{"compound": "Na2SrZrF8", "space_group": "I-4", "method": "r2SCAN", "energy above the hull (EAH) [meV atom⁻¹]": 21, "cohesion energy [eV/atom]": 5.16, "density [g/cm3]": 3.73}
{"compound": "MgFeInO4", "space_group": "Imma", "method": "r2SCAN+U", "principal component of the electric field gradient at the magnesium site [×10²¹ V/m²]": 0.43, "η of the EFG at Mg": 0.65, "absolute value of the nuclear quadrupole coupling constant of magnesium [MHz]": 2.07, "highest Mg NQR frequency [MHz]": 0.580, "principal component of the electric field gradient at the iron site [×10²¹ V/m²]": -1.86, "η of the EFG at Fe": 0.82}